Within DFT-PBE, P substituting for O (site 7 of 8) in SnSiO4 (P21) (1 in 16) is found to have a net spin moment of the cell of 1 μB and a largest spin moment on one atom of 0.373 μB. A substitutional molybdenum impurity at the niobium site (Mo_Nb) in HfTaNbC3 (I4mm, No. 107) (1 in 5) was studied in r2SCAN+D3(BJ), where its density of states within about 0.4 eV of the Fermi level equals 0.291 states/eV per atom.